Calculated properties

[LDA on r2SCAN+rVV10 geometries] self-supporting (101)-cut sheet of tetragonal anatase (I41/amd) TiO₂ made up of 4 layers of cations, 2×1 cell, with 1 × (O replaced by 2 Cl) on each face per 39 Å² cell (remark: not checked against measurements; these methods wrongly put other TiO2 phases below rutile): energy relative to bulk rutile (P42/mnm) and free HCl and H₂O at 0 K = 74.9 meV per cation, relative energy of the corresponding bulk phase (bulk rutile, P42/mnm, taken as zero) = -35.8 meV per cation